Simulation summary

Formula & Symmetry & Method & Nearest neighbours (Rh–Ga) [Å] & Nearest neighbours (Mn–Ga) [Å] \\
\hline
MnRh2Ga4 & P4/mmm & DFT-r2SCAN & 2.52 & 2.62 \\